First-principles data

r²SCAN+rVV10 run on W(NtBu)2(NMe2)2 adsorbed on amorphous SiO2 with 4.1 OH per nm², associative (non-dissociative) adsorption at 0.34 nm⁻² (remark: one small patch, and a learned potential made the glass; the surface is metastable, as it has a lower form) finished: net Bader charge of the adsorbate = 0.14 e, adsorption-induced vacuum level shift = -0.38 eV
rev-vdW-DF2 run on SiH3Cl adsorbed on Si-terminated tetragonal MoSi2(112) precovered with 19.4 Mo per nm², 1.24 nm² cell (remark: an adsorbed state may be short-lived; it may split as it lands) finished: net Bader charge of the adsorbate = -0.04 e, adsorption-induced work function shift Δφ = -0.44 eV, highest harmonic vibrational frequency of the adsorbate = 2215 1/cm
r²SCAN+rVV10 run on HNMe2 adsorbed on fluorinated α-Al2O3(0001), with 15.3 bridging F per nm², associative (non-dissociative) adsorption at 0.73 nm⁻² finished: net Bader charge of the adsorbate = 0.01 e, adsorption-induced vacuum level shift = 0.18 eV
rev-vdW-DF2 run on CH2CH(CH)O adsorbed on Mo(321) finished: net Bader charge of the adsorbate = -1.75 e, work function shift on adsorption at 1 adsorbate per 1.11 nm² = -0.33 eV, highest harmonic vibrational frequency of the adsorbate = 2946 1/cm
rev-vdW-DF2 run on AlH(CH₃)₂ on Al/Sc-terminated Al₃Sc(111) with 16.4 preadsorbed Al atoms/nm², surface cell area 1.16 nm² (remark: the surface itself rearranges; the layer rearranges into a lower form than its reference; an adsorbed state may be short-lived) finished: net Bader charge of the adsorbate = -0.22 e, adsorption-induced work function shift Δφ = 0.15 eV, highest harmonic vibrational frequency of the adsorbate = 3002 1/cm
r²SCAN+rVV10 run on H₂Se on clean CoSi₂(111) with a Si-Co-Si trilayer termination, associative (non-dissociative) adsorption at 0.91 nm⁻² (remark: at best metastable, as a reacted form is lower in r2SCAN+rVV10) finished: net Bader charge of the adsorbate = 0.15 e, ΔWF on adsorption = -0.65 eV
r²SCAN+rVV10 run on MoO₂Cl₂ adsorbed at the bare (100) facet of MgO, associative (non-dissociative) adsorption at 0.71 nm⁻² (remark: a bond of the surface opens) finished: net Bader charge of the adsorbate = -0.46 e, adsorption-induced vacuum level shift = 1.13 eV
r²SCAN+rVV10 run on SiH3(NMe2) adsorbed on hydroxylated rutile SnO2(110), with 4.7 terminal OH and 4.7 bridging OH per nm², associative (non-dissociative) adsorption at 0.78 nm⁻² finished: net Bader charge of the adsorbate = 0.13 e, adsorption-induced vacuum level shift = -0.61 eV
rev-vdW-DF2 run on Ni(CO)₃ on Al/Ni-terminated NiAl(110) in the presence of preadsorbed Al(CH₃) (5.3 × 10¹⁴ cm⁻²), surface cell area 0.94 nm² finished: net Bader charge of the adsorbate = -0.96 e, adsorption-induced work function shift Δφ = 0.36 eV, highest harmonic vibrational frequency of the adsorbate = 1981 1/cm
r²SCAN+rVV10 run on C₂H₆ on fluorinated wurtzite ZnO(10-10) with 11.9 F/nm², associative (non-dissociative) adsorption at 0.75 nm⁻² (remark: the surface is metastable, as it has a lower form) finished: net Bader charge of the adsorbate = 0.02 e, adsorption-induced vacuum level shift = -0.12 eV
rev-vdW-DF2 run on CCO adsorbed on Rh(111) precovered with 7.9 O per nm², 1.01 nm² cell (remark: the layer rearranges into a higher form than its reference, and a lower one may exist; the search may have missed a lower arrangement of the layer) finished: net Bader charge of the adsorbate = -0.18 e, adsorption-induced work function shift Δφ = -0.34 eV, highest harmonic vibrational frequency of the adsorbate = 2090 1/cm
r²SCAN+rVV10 run on HF/θ-TaN(0001) with a full monolayer of NH on the next-layer N positions, associative (non-dissociative) adsorption at 1.12 nm⁻² (remark: an idealized termination) finished: net Bader charge of the adsorbate = -0.06 e, ΔWF on adsorption = 0.73 eV
rev-vdW-DF2 run on SiN(C(CH3)(NCH(CH3)2))(CH(CH3)2) adsorbed on Co(0001) finished: net Bader charge of the adsorbate = 0.34 e, work function shift on adsorption at 1 adsorbate per 1.33 nm² = -1.58 eV, highest harmonic vibrational frequency of the adsorbate = 3144 1/cm
rev-vdW-DF2 run on N₂H₄ adsorbed on Ir(111) already carrying 3.9 NH adsorbates per square nanometre, surface cell area 1.03 nm² (remark: the layer has a lower arrangement that the search missed; the search may have missed a lower arrangement of the layer) finished: net Bader charge of the adsorbate = 0.19 e, adsorption-induced work function shift Δφ = -0.32 eV, highest harmonic vibrational frequency of the adsorbate = 3377 1/cm
r²SCAN+rVV10 run on NH3 adsorbed on Si(111), with one OH on each top Si atom, coverage 0.87 per nm², intact (remark: an idealized termination) finished: net Bader charge of the adsorbate = 0.08 e, adsorption-induced vacuum level shift = -0.27 eV
rev-vdW-DF2 run on CH3NC(CH3)NCH adsorbed on Ni(111) finished: net Bader charge of the adsorbate = -0.53 e, work function shift on adsorption at 1 adsorbate per 0.85 nm² = -1.72 eV, highest harmonic vibrational frequency of the adsorbate = 3060 1/cm